DFT results

With RPA@r²SCAN, we obtain for In3PAs2 (space group P-3m1) a formation energy per atom of -0.08 eV per atom.

With MACE-MPA-0 (machine-learned potential), we obtain for C₃H₉Br₂IO (space group C2/c, no. 15) a formation energy per atom of -0.39 eV per atom.

Calculations on C₂Ca (space group P-1, no. 2) (started as P-1 (form 2)) with PET-MAD-S 1.6 (machine-learned potential) (remark: doubtful) yield a formation energy per atom of -0.21 eV per atom. In the lab, C2Ca (C11, I4/mmm) shows a formation enthalpy of -59.8 kJ/mol, or -0.207 eV/atom (298 K).

With RPA@r²SCAN, we obtain for wurtzite HgTe (space group P6₃mc, no. 186) (remark: doubtful: it includes the strain energy of another functional's geometry) a formation energy per atom of -0.13 eV per atom. When HgTe (cubic, F-43m) is measured, the formation enthalpy is -32.2 kJ/mol (298 K).

With r²SCAN+rVV10, we obtain for ClCoTe (space group P2₁/m, no. 11) a formation energy per atom of -0.51 eV per atom.

With PBEsol, we obtain for O₉Sc₂Sr₃Ti (space group P-3m1, no. 164) a formation energy per atom of -3.01 eV per atom.

Calculations on CuGa2PSe2 (space group I-4m2) with PBEsol yield a formation energy per atom of -0.43 eV per atom.

With PBEsol, we obtain for Pd3Al (space group Cmmm) a formation energy per atom of -0.58 eV per atom.